DFT results

- amorphous SiO2 with 4.1 OH/nm², reaction phenol → OPh* + H* (by O-H scission, opening one of the surface's Si-O bonds), 1.45 nm² periodic slab model: rev-vdW-DF2//r2SCAN+rVV10 (remark: r2SCAN+rVV10 missed its lab check on barriers; a lower path may exist; one patch of a glass that a learned potential made; the slab has a lower form) transition-state energy referenced to the reactants at infinite separation 0.50 eV
- bare Ru(0001), reaction HfCl4 → HfCl3* + Cl* at a full inhibitor layer of trichloro(propyl)silane (bound by Si(nPr)Cl3 → SiC3H7Cl* + 2 Cl*; 1.3 per nm²), less one molecule per cell,, 1.57 nm² cell: r2SCAN+rVV10 (remark: not checked against measurements; an unconfirmed saddle; the inhibitors move aside, over an unknown barrier) transition-state energy referenced to the reactants at infinite separation -2.86 eV, activation barrier from the adsorbed state 0.14 eV, change in transition-state energy on inhibition, inhibited minus uninhibited, most favourable site on each surface -0.04 eV
- amorphous Si3N4 film surface with NH2 and NH site densities of 4.3 and 4.3 nm⁻², respectively, reaction [C5H7O2]* + MoO2Cl2 → Cl* + [C5H7O2]MoO2Cl at a full inhibitor layer of acetylacetone (enol) (bound by Hacac + NH2* → C5H7O2* + NH3; 3.4 per nm²), 1.16 nm² periodic slab model: optB88-vdW//r2SCAN+rVV10 (remark: not checked against measurements; a higher saddle may lie on the way; its edge-sharing tetrahedra may be unusually reactive; one patch of a glass that a learned potential made; the slab has a lower form) transition-state energy referenced to the reactants at infinite separation 2.34 eV, activation barrier from the adsorbed state 3.34 eV
- pristine W(110), reaction HfCp(NMe2)3 → C11H22HfN3* + H* (by C-H scission; HfCp(NMe2)3 = (cyclopentadienyl)tris(dimethylamido)hafnium) at a full inhibitor layer of (dimethylamino)trimethylsilane (bound by SiMe3(NMe2) → SiC5H14N* + ½ H2; 2.0 per nm²), 1.48 nm² periodic slab model: rev-vdW-DF2//r2SCAN+rVV10 (remark: not checked against measurements; the inhibitors move aside, over an unknown barrier) transition-state energy referenced to the reactants at infinite separation 0.74 eV, activation barrier from the adsorbed state 1.35 eV, change in transition-state energy on inhibition, inhibited minus uninhibited, most favourable site on each surface 3.41 eV, ΔE_rxn (separated reactants → adsorbed products) -0.14 eV